Within r2SCAN+rVV10, K$_{4}$AgPu$_{3}$Se$_{8}$ (space group R$\bar{3}$m, no. 166) is found to have a nearest-neighbour bond length d(Pu–Se) of 2.86 Å, a nearest-neighbour bond length d(Ag–Se) of 2.91 Å and a nearest-neighbour bond length d(K–Se) of 3.25 Å.

MgCu$_{6}$In (space group Amm2, no. 38) was studied in r2SCAN meta-GGA, where its Im ε$_{inter}$ at ħω = 3 eV equals 9.4 and its Im ε$_{inter}$ at ħω = 5 eV equals 5.6.